{"compound": "triclinic HfZrO4(001) [baddeleyite (001)] with a TaN(10-11) (P-62m) overlayer", "method": "r²SCAN+rVV10 with HSE06 band edges", "remark": "this method failed a lab check: a barrier's change between two metals on one substrate", "Schottky barrier height for electrons [eV]": 1.03, "Schottky barrier height for holes [eV]": 4.33}
{"compound": "VSi2/InGaP2(110) interface", "method": "r²SCAN with HSE06 band edges", "remark": "this method failed a lab check: a barrier's change between two contacts on one III–V crystal; this method failed a lab check: a barrier's change between two nitrides or other such compounds on Si or Ge", "Schottky barrier height for electrons [eV]": 0.720, "Schottky barrier height for holes [eV]": 1.01}
{"compound": "Fm-3m Al(111) on I4/mmm Sr4P2O(001)", "method": "r²SCAN+rVV10 with HSE06 band edges", "remark": "this method failed a lab check: a barrier's change between two metals on one substrate", "Schottky barrier height for electrons [eV]": 0.393, "Schottky barrier height for holes [eV]": 1.51}
{"compound": "rhombohedral Ba2NF(10-14) with an orthorhombic SrRuO3(101) overlayer", "method": "r²SCAN+rVV10 with HSE06 band edges", "remark": "this method failed a lab check: a barrier's change between two metals on one substrate", "Schottky barrier height for electrons [eV]": 0.952, "Schottky barrier height for holes [eV]": 0.887}